{"formula": "Fe3Co3Si2", "sg": "Pn-3m", "xc": "r2SCAN meta-GGA", "bulk elastic modulus [GPa]": 242}
{"formula": "NaSrSc2Zn6", "sg": "R3m", "xc": "r2SCAN+rVV10", "bulk elastic modulus [GPa]": 32}
{"formula": "ReOs3", "sg": "P63/mmc", "xc": "DFT (PBEsol)", "bulk elastic modulus [GPa]": 428}
{"formula": "NiP4", "sg": "P21/c", "xc": "r2SCAN meta-GGA", "bulk elastic modulus [GPa]": 99}
{"formula": "uranyl sulphate", "sg": "P2_1/c", "xc": "r2SCAN+rVV10", "bulk elastic modulus [GPa]": 33}
{"formula": "Pd9Au2Hg2InSb2", "sg": "P4mm", "xc": "r2SCAN meta-GGA", "bulk elastic modulus [GPa]": 146}
{"formula": "Rb2LiGdH6", "sg": "Fm-3m", "xc": "r2SCAN meta-GGA", "bulk elastic modulus [GPa]": 20}
{"formula": "V3O", "sg": "C2/m", "xc": "r2SCAN meta-GGA", "bulk elastic modulus [GPa]": 168}
{"formula": "hafnium zirconate", "sg": "Pban", "xc": "r2SCAN meta-GGA", "bulk elastic modulus [GPa]": 193}
{"formula": "KTl3UO5", "sg": "Cm", "xc": "r2SCAN meta-GGA", "bulk elastic modulus [GPa]": 36}
{"formula": "La11ScZn12Si12", "sg": "R32", "xc": "r2SCAN meta-GGA", "bulk elastic modulus [GPa]": 80}
{"formula": "LaPd6Sn", "sg": "P4/mmm", "xc": "r2SCAN meta-GGA", "bulk elastic modulus [GPa]": 138}
{"formula": "Ca15GeSe6S10", "sg": "Im-3m", "xc": "r2SCAN+rVV10", "bulk elastic modulus [GPa]": 60}
{"formula": "ScAl3O6", "sg": "R3", "xc": "r2SCAN meta-GGA", "bulk elastic modulus [GPa]": 228}
{"formula": "Na2Hf(BO3)2", "sg": "R-3", "xc": "r2SCAN+rVV10", "bulk elastic modulus [GPa]": 92}
{"formula": "CsLuSc2Hf2N6", "sg": "P-3m1", "xc": "r2SCAN meta-GGA", "bulk elastic modulus [GPa]": 163}